When the (100) surface of NaCa3Bi2H [Immm] (9.2 Å film) is calculated with LDA, the ionization energy is 2.97 eV.
We ran HSE12 on an isolated sheet of MgTe [#166] (1 layer) and found that its ionization energy is 6.69 eV.
We ran HISS on the InAlPSb (112̄0) surface [#156] (4.2 Å film) and found that its ionization energy is 6.00 eV.
We ran AM05 on the tetragonal CsTcO₄ (100) surface (9.0 Å film) and found that its ionization energy is 6.83 eV.
When a neutral Sn-on-S antisite (3-fold site) in a sheet of Sn2S3 (30-atom cell) is calculated with TPSS (remark: doubtful), the ionization energy is 5.23 eV.
We ran GGA-PBEsol on the (100) surface of SrO2 [Immm] (10.5 Å film) and found that its ionization energy is 3.20 eV.
When the RbHgBiBr₆ (112̄0) surface [#149] (14.6 Å film) is calculated with LDA, the ionization energy is 6.83 eV.
When the anatase HfO₂ (110) surface (5.6 Å film) is calculated with HSE06@PBE, the ionization energy is 7.93 eV.
We ran r²SCAN on the BaZnO₂ (010) surface [#33] (11.0 Å film) and found that its ionization energy is 3.80 eV.
When the (110) surface of NpCl4 [I41/amd] (17.4 Å film) is calculated with r²SCAN (remark: doubtful: the cell isn't fully relaxed), the ionization energy is 7.58 eV.
We ran LDA on the MgZn₂N₂ (112̄0) surface [#164] (8.3 Å film) and found that its ionization energy is 5.08 eV.
When the Y₂PdAs₂ (112̄0) surface [#186] (4.2 Å film) is calculated with rMS-RPBEl, the ionization energy is 3.99 eV.
We ran GGA-PBEsol on the CdHgSeTe (112̄0) surface [#160] (8.9 Å film) and found that its ionization energy is 5.27 eV.
When the ScWN₃ (001) surface [#11] (7.5 Å film) is calculated with GGA-PBEsol, the ionization energy is 5.44 eV.
We ran LDA on a sheet of Ag2HfCl6 [P-31m] (4 layers) (remark: doubtful: the cell may not be fully relaxed) and found that its ionization energy is 7.10 eV.
We ran r²SCAN on the (110) surface of Mg2Sc2MnS6 [C2/m] (5.2 Å film) and found that its ionization energy is 5.23 eV.
We ran GGA-PBEsol on the KBaSb (110) surface [#216] (8.6 Å film) and found that its ionization energy is 3.02 eV.
When a sheet of CdSbO2F [P21/m] (2 layers) is calculated with r2SCAN+D4, the ionization energy is 6.43 eV.
When the rock-salt SnTe (112̄0) surface [#225] (8.9 Å film) is calculated with LDA, the ionization energy is 4.60 eV.
We ran optB88-vdW on an isolated sheet of HfS₂ [#166] (3 layers) and found that its ionization energy is 6.71 eV.
We ran HSE on an isolated sheet of SiP and found that its ionization energy is 6.43 eV.
When the monoclinic Na₃ScF₆ (001) surface (16.2 Å film) is calculated with HISS, the ionization energy is 9.99 eV.
When the scheelite ScVO₄ (101) surface (13.2 Å film) is calculated with GGA-PBEsol, the ionization energy is 6.54 eV.
We ran HSE03 on the FrK₂H₃ (112̄0) surface [#164] (8.3 Å film) and found that its ionization energy is 3.71 eV.
We ran r2SCAN+rVV10 on the K₃CrH₆ (110) surface [#225] (8.9 Å film) and found that its ionization energy is 4.08 eV.
We ran r2SCAN+D3(BJ) on an isolated sheet of CaSb₂O₄ [#12] (2 layers) and found that its ionization energy is 5.24 eV.
When the (11-20) surface of CuIrS2 [R-3m] (7.1 Å film) is calculated with rev-vdW-DF2, the ionization energy is 5.31 eV.
We ran r2SCAN+D3(BJ) on a sheet of CaI2 [R-3m] (1 layer) and found that its ionization energy is 7.03 eV.
When the Cd₂Zn₂S₃Te (112̄0) surface [#160] (4.0 Å film) is calculated with WC, the ionization energy is 5.95 eV.
We ran HSE on a sheet of SnZnSSe [P3m1] (3 layers) (remark: doubtful) and found that its ionization energy is 5.03 eV.
We ran HSEsol on an isolated sheet of Ca₂MnI₆ [#162] (2 layers) and found that its ionization energy is 6.99 eV.
We ran r²SCAN on the (100) surface of RbCa2Cl5 [Immm] (6.3 Å film) and found that its ionization energy is 6.54 eV.